Al<sub>2</sub>NbTi<sub>3</sub> (P-3m1)
functional: DFT-r2SCAN
density: 4.85 g/cm³
energy above competing phases: 1 meV/atom
cohesive energy: 4.97 eV/atom
states at Fermi level: 0.98 per eV per atom

S<sub>6</sub>Sn<sub>5</sub> (P-1)
functional: DFT-r2SCAN
density: 4.35 g/cm³
energy above competing phases: 53 meV/atom
cohesive energy: 3.53 eV/atom

Gd<sub>5</sub>Pb<sub>3</sub> (P6<sub>3</sub>/mcm)
functional: DFT-r2SCAN
density: 9.56 g/cm³
energy above competing phases: -34 meV/atom
cohesive energy: 4.27 eV/atom
states at Fermi level: 0.30 per eV per atom

AlInSb<sub>2</sub> (P-4m2)
functional: r²SCAN+rVV10
density: 5.04 g/cm³
energy above competing phases: 8 meV/atom
cohesive energy: 3.21 eV/atom

AsCa<sub>2</sub>P<sub>3</sub>Si<sub>2</sub> (C2)
functional: DFT-r2SCAN
density: 2.84 g/cm³
energy above competing phases: 43 meV/atom
cohesive energy: 4.09 eV/atom

farringtonite Mg3(PO4)2 (P21/c)
functional: DFT-r2SCAN
density: 2.76 g/cm³
energy above competing phases: -52 meV/atom
cohesive energy: 5.52 eV/atom
experiment: density = 2.76 g/cm³ (farringtonite)

Na2ZrTeO6 (P21/c)
functional: r²SCAN+rVV10
density: 5.09 g/cm³
energy above competing phases: -40 meV/atom
cohesive energy: 5.09 eV/atom

orthorhombic silicon diselenide (Ibam)
functional: rev-vdW-DF2
density: 3.71 g/cm³
energy above competing phases: 18 meV/atom
experiment: density = 3.65 g/cm³

Co<sub>2</sub>Sc<sub>3</sub> (C2/m)
functional: DFT-PBEsol
density: 4.89 g/cm³
energy above competing phases: 40 meV/atom
states at Fermi level: 0.90 per eV per atom

Ca<sub>3</sub>(AsO<sub>4</sub>)<sub>2</sub> (tricalcium arsenate) (R-3m)
functional: r²SCAN+rVV10
density: 4.10 g/cm³
energy above competing phases: 11 meV/atom
cohesive energy: 5.27 eV/atom
experiment: Ca3(AsO4)2 (R3c): density = 3.6 g/cm³ (298 K)

BaO<sub>5</sub>Sr<sub>4</sub> (C2/m)
functional: r²SCAN+rVV10
density: 5.31 g/cm³
energy above competing phases: 17 meV/atom
cohesive energy: 5.41 eV/atom

wurtzite gallium(III) nitride, no spin
functional: DFT-r2SCAN
density: 6.11 g/cm³
cohesive energy: 4.47 eV/atom
experiment: GaN (P63mc): cohesive energy = 4.48 eV per atom (printed per chemical bond, four bonds per atom pair); GaN (wurtzite, P63mc): density = 6.09 g/cm³ (300 K)

MnRu<sub>3</sub>Y<sub>2</sub> (P6<sub>3</sub>/mmc)
functional: DFT-r2SCAN
density: 8.31 g/cm³
energy above competing phases: -2 meV/atom
cohesive energy: 5.37 eV/atom
states at Fermi level: 0.77 per eV per atom

Ca<sub>2</sub>Ga<sub>3</sub>Pd (Imm2), no spin
functional: DFT-r2SCAN
density: 5.06 g/cm³
cohesive energy: 3.44 eV/atom
states at Fermi level: 0.452 per eV per atom

Ag<sub>3</sub>HfTe<sub>4</sub> (P-43m)
functional: r²SCAN+rVV10
density: 6.65 g/cm³
energy above competing phases: 93 meV/atom
cohesive energy: 3.60 eV/atom
states at Fermi level: 0.96 per eV per atom

Cu3Au-type Pt<sub>3</sub>Ti
functional: DFT-r2SCAN
density: 17.44 g/cm³
energy above competing phases: -63 meV/atom
cohesive energy: 6.33 eV/atom
states at Fermi level: 0.25 per eV per atom

CuBC<sub>4</sub>N<sub>4</sub> (copper(I) tetracyanoborate) (P-43m)
functional: DFT-r2SCAN
density: 1.90 g/cm³
energy above competing phases: 492 meV/atom
cohesive energy: 5.76 eV/atom
experiment: density = 1.94 g/cm³ (experimental density, not X-ray)

WIr2 (Pnma)
functional: DFT-r2SCAN
density: 21.50 g/cm³
energy above competing phases: -22 meV/atom
cohesive energy: 7.77 eV/atom
states at Fermi level: 0.25 per eV per atom

B<sub>2</sub>GeNiO<sub>6</sub> (R-3)
functional: r²SCAN+U
density: 4.82 g/cm³
energy above competing phases: -12 meV/atom

Mg<sub>2</sub>Se<sub>4</sub>Sn (Pnma)
functional: r²SCAN+rVV10
density: 4.59 g/cm³
energy above competing phases: 11 meV/atom
cohesive energy: 3.58 eV/atom

AuI<sub>4</sub>In (P2<sub>1</sub>/m)
functional: r²SCAN+rVV10
density: 5.58 g/cm³
energy above competing phases: 59 meV/atom
cohesive energy: 2.41 eV/atom

zinc blende GeSi
functional: DFT-r2SCAN
density: 3.92 g/cm³
energy above competing phases: 13 meV/atom
cohesive energy: 4.26 eV/atom

CuLaNb<sub>2</sub>O<sub>7</sub> (I-4m2)
functional: DFT-r2SCAN
density: 5.74 g/cm³
energy above competing phases: 96 meV/atom
cohesive energy: 6.45 eV/atom

BeTe<sub>2</sub>Zn (P-4m2)
functional: r²SCAN+rVV10
density: 5.43 g/cm³
energy above competing phases: 18 meV/atom
cohesive energy: 3.12 eV/atom